Computed values

We ran r2SCAN+U on monoclinic Fe5 Ni1 O8 (C2/m, No. 12) and found that its V/N is 10.6 Å^3/atom.
When trigonal Pd2 Pt1 Rb6 (P-3m1, No. 164) is calculated with PBE, the E_form is 0.08 eV atom⁻¹.
We ran r2SCAN on hexagonal Cr1 Li1 Se2 (P63/mmc, No. 194) and found that its largest local moment is 2.95 μ_B, its magnetisation μ0M is 0.00 T and its energy advantage of parallel spin alignment over the best alternative arrangement is -1.4 meV per magnetic atom.
We ran r2SCAN on orthorhombic Au5 Ca1 Lu4 (Cmcm, No. 63) and found that its G is 25 GPa and its Young's modulus E is 69 GPa.
We ran r2SCAN on tetragonal Be2 Eu1 N2 (I4/mcm, No. 140) and found that its V/N is 11.4 Å^3/atom.
When rhombohedral Cu3 Si1 Te3 (R-3, No. 148) is calculated with r2SCAN, the calculated smallest direct gap is 0.92 eV.
In the lab, Cu4 K1 S3 (P4/mmm) shows a density of 4.565 g/cm³ (tetragonal, X-ray density). We ran r2SCAN+rVV10 on tetragonal Cu4 K1 S3 (P4/mmm, No. 123) and found that its density is 4.78 g/cm3, its E_hull (compound itself excluded from the hull) is -1 meV atom⁻¹, its cohesive energy (E_coh) is 3.86 eV atom⁻¹ and its density of states at the Fermi energy is 0.41 per eV per atom.
When tetragonal Cu4 S4 Ti1 (I-42m, No. 121) is calculated with DD-r2SCANH with spin-orbit coupling, the Eg^dir − Eg (DD-r2SCANH) is 0.30 eV.